Calculated properties

Task: estimate the r2SCAN+rVV10 result for the (001) surface of NO2 (space group Pnma).
Answer: surface energy 0.08 J/m2

Q: What does r2SCAN give for the (114) tetragonal LiAsN2 surface (space group I-42d) (remark: may be polar)?
A: The surface energy is 1.49 J/m2.

Q: What does r2SCAN give for the (10-10) hexagonal Fe6InSn surface (space group P-6m2)?
A: The surface energy is 1.26 J/m2.

Q: What does r2SCAN give for the (102) tetragonal ZnBe3O4 surface (space group I-42m)?
A: The surface energy is 1.26 J/m2.

Q: What does r2SCAN give for the (110) surface of Mn4Cu (space group I4/mmm)?
A: The surface energy is 1.59 J/m2.

Q: What does r2SCAN give for the (211) Rh2O3(II)-type ferric oxide surface?
A: The surface energy is 1.12 J/m2.
Experiment gives Fe2O3 (haematite, R-3c) a mean surface energy of 1.357 J/m² (surface free energy in vacuo).

Q: What does r2SCAN give for the (100) orthorhombic Fe2Pd3CuAl6 surface (space group Immm)?
A: The surface energy is 1.54 J/m2.

Q: What does r2SCAN give for the (001) monoclinic LiLa3HfTiO9 surface (space group Pc)?
A: The surface energy is 0.94 J/m2.

Q: What does r2SCAN+rVV10 give for the (100) monoclinic HfSe2S surface (space group P2_1/m)?
A: The surface energy is 0.33 J/m2.

Q: What does r2SCAN+rVV10 give for the (110) surface of Mn4PdPt3 (space group I4/mmm)?
A: The surface energy is 2.33 J/m2.

Q: What does r2SCAN give for the (102) tetragonal Li3Mn4N4 surface (space group I-42m) (remark: perhaps lowered by a distortion)?
A: The surface energy is 0.70 J/m2.

Q: What does r2SCAN give for the (111) tetragonal Ni6CuGa surface (space group P4/mmm)?
A: The surface energy is 2.11 J/m2.

Q: What does r2SCAN give for the (111) orthorhombic MnMoN surface (space group Pmn2_1)?
A: The surface energy is 1.89 J/m2.

Task: estimate the r2SCAN+rVV10 result for the (110) tetragonal Cu3CdAs4 surface (space group I-42m).
Answer: surface energy 0.12 J/m2

Q: What does r2SCAN+U give for the (20-21) trigonal SrMnO2 surface (space group P3m1)?
A: The surface energy is 0.68 J/m2.

Task: estimate the r2SCAN result for the (221) tetragonal Zr4MnSi surface (space group P4/mcc).
Answer: surface energy 1.98 J/m2